## amorphous SiO2 with 4.1 OH per nm², carrying the product of O-H* + Mo(MeCp)(CO)2(NO) → O-Mo(CO)2(NO)* + MeCpH, reaction Mo(CO)2(NO)* + H2 → MoH(CO)2(NO)* + H* (with that H on an atom that held the fragment), 1.45 nm² cell
r2SCAN+rVV10 results
remark: one patch of a glass that a learned potential made; the slab has a lower form
H–O bond length of the newly formed bond in the product: 0.97 Å
Mo–H bond length of the newly formed bond in the product: 1.80 Å

## disordered RuO2 layer on Ru(0001), with 3.8 OH per nm² (a model of ruthenium's native oxide), carrying the product of O-H* + MoO2Br2 → O-MoO2Br* + HBr, reaction MoO2Br* + H2 → MoHOBr(OH)*, 1.57 nm² cell
r2SCAN+rVV10 results
remark: one patch of a glass that a learned potential made
H–O bond length of the newly formed bond in the product: 0.97 Å
Mo–H bond length of the newly formed bond in the product: 1.73 Å

## amorphous HfO2 with 6.7 OH per nm², carrying the product of O-H* + Ru(PhEt)(Et-chd) → O-Ru(PhEt)(Et-chd·H)*, reaction Ru(PhEt)(Et-chd·H)* + H2 → RuH(PhEt)(Et-chd·H)* + H* (with that H on an atom that held the fragment), 1.19 nm² cell
r2SCAN+rVV10 results
remark: one patch of a glass that a learned potential made; the precursor's own reaction is doubtful
H–O bond length of the newly formed bond in the product: 0.99 Å
Ru–H bond length of the newly formed bond in the product: 1.63 Å

## W native oxide, modeled as a-WO$_{3}$ with 4.1 OH/nm², reaction C5H13O2Si* + H2O → C5H14O3Si + H* at a full inhibitor layer of trimethoxy(propyl)silane (bound by Si(nPr)(OMe)3 + H* → SiC5H13O2* + CH4O; 2.0 per nm²), 1.46 nm² cell
r2SCAN+rVV10 results
remark: one patch of a glass that a learned potential made
H–O bond length of the newly formed bond in the product: 0.98 Å